Calculated properties

r2SCAN+rVV10//PBE0-D3(BJ) gives the gas-phase reaction Al(CH3CH(CH2)CH3)2Cp → AlCp + CH3CH(CH3)CH2CH2CH(CH3)CH3 (remark: not checked against measurements) a 298 K enthalpy of reaction of 45.6 kJ/mol.